DFT results

According to r²SCAN, ScPtAgIn (F-43m) has an enthalpy of formation of -0.7 eV atom⁻¹. According to vdW-DF-C09, trigonal CaPtWO6 (P312) has an enthalpy of formation of -2.1 eV atom⁻¹. At the MACE-MPA-0 (machine-learned potential) level, orthorhombic TiIr2 (Cmmm) shows an enthalpy of formation of -0.8 eV atom⁻¹. According to GGA-PBEsol, cubic Ni2Al (Fd-3m) has an enthalpy of formation of -0.3 eV atom⁻¹. At the r²SCAN level, trigonal Zr4Ge2CN (P-3m1) shows an enthalpy of formation of -1.1 eV atom⁻¹. According to GAM, hexagonal HfPd2Zn (P63/mmc) has an enthalpy of formation of -0.3 eV atom⁻¹. At the r2SCAN+rVV10 level, orthorhombic CoAsTe (Pmn21) (remark: doubtful: it includes the strain energy of another functional's geometry) shows an enthalpy of formation of -0.2 eV atom⁻¹. At the HSE level, trigonal YAgSeS (P3m1) shows an enthalpy of formation of -1.5 eV atom⁻¹.